DFT-HSE06 run on Pb₆SnGeI₁₆, two-dimensional structure (remark: doubtful: it includes the strain energy of another functional's geometry) finished: energy of mixing from Pb3SnI8 and Pb3GeI8 as such sheets = -1.283 meV/atom